Computed values

Compound; Case; Functional; Remark; Result
clean Si(001)-2×1 with rebonded SB steps; reaction Si3H8(g) → SiH(SiH3)2* + H* (dissociative adsorption) at two neighbouring rebonded atoms at a step's foot (bare Si and bare Si), 4.73 nm² cell; RPBE//r²SCAN+rVV10; "not checked against measurements; other bonds change too; the steps were kept buckled, though a level form with spins is lower in some methods"; binding energy before reaction (negative if bound) 0.11 eV
(101)-oriented α-cristobalite SiO2 with 4.9 single surface silanol groups per square nanometer; etch step (*O)Si(CH3)3 + HCl(g) → *OH + SiCl(CH3)3(g) (HCl breaking the last Si-O back bond), computational cell spanning 1.63 nm² in the surface plane; HSE06-D3(BJ)//r²SCAN+rVV10; not checked against measurements; "binding energy of the reactant to the surface (negative if bound) -0.26 eV; reaction energy from separated reactants to separated products 0.30 eV; ΔE_rxn from isolated reactants to adsorbed products (before desorption) -0.27 eV; desorption energy of the gas-phase product 0.57 eV"